Calculated properties

r2SCAN+rVV10 gives Zr2As (I4/mmm) a V/N of 20 Å³ per atom.